Compound & Space group & Theory & Remark & Result & experiment \\
\hline
BeAg2SnTe4 & Ama2 & PBEsol & - & E_f -0.10 eV/atom & - \\
lithium metaniobate & R3m & PBEsol & - & incompressibility 140 GPa & LiNbO3 (R3c): bulk modulus 112 GPa \\
AuZn5 & F-43m & AM05 & doubtful & optical constant k at λ = 589 nm 6.053 & - \\
KMgAsO4 & I-4 & WC & - & reciprocal of the direction-averaged inverse hole effective mass 6.129 m_0 & - \\